Calculated properties

Ga2In2N3As (Cm)
functional: LAK
remark: doubtful: it includes the strain energy of another functional's geometry
energy of mixing from In4N3As and Ga4N3As in the Cm structure: 121.7 meV/atom